Simulation summary

Calculations on the (11-20) surface of MgZn2SSe2 [P3m1] (6.0 Å film) with optPBE-vdW yield an ionization potential of 6.01 eV.